Simulation summary

[transition-state theory with Eckart tunneling on PW6B95-D3(BJ)//ωB97X-D3(BJ)] gas-phase ligand exchange Rh(C2H4)2(acac) + Si2H6 → RhH(C2H4)2 + CH3C(O)CHC(CH3)OSiH2SiH3, acac: acetylacetonate (remark: not checked against measurements): log10 of the high-pressure-limit rate constant (cm³ molecule⁻¹ s⁻¹) at 100 °C = -25.9, log10 of the high-pressure-limit rate constant (cm³ molecule⁻¹ s⁻¹) at 200 °C = -23.5, log10 of the high-pressure-limit rate constant (cm³ molecule⁻¹ s⁻¹) at 300 °C = -22.0, log10 of the high-pressure-limit rate constant (cm³ molecule⁻¹ s⁻¹) at 400 °C = -20.9
[transition-state theory with Eckart tunneling on PBE0-D3(BJ)//ωB97X-D3(BJ)] the gas-phase protolysis Rh(EtCp)(chd) + HBr → Rh(chd)Br + EtCpH, EtCpH: 1-ethylcyclopentadiene, chd: 1,3-cyclohexadiene (remark: the same calculation in ωB97M-V missed its lab check on rates): log10 of the high-pressure-limit rate constant (cm³ molecule⁻¹ s⁻¹) at 100 °C = -20.7, log10 of the high-pressure-limit rate constant (cm³ molecule⁻¹ s⁻¹) at 200 °C = -19.2, log10 of the high-pressure-limit rate constant (cm³ molecule⁻¹ s⁻¹) at 300 °C = -18.3, log10 of the high-pressure-limit rate constant (cm³ molecule⁻¹ s⁻¹) at 400 °C = -17.6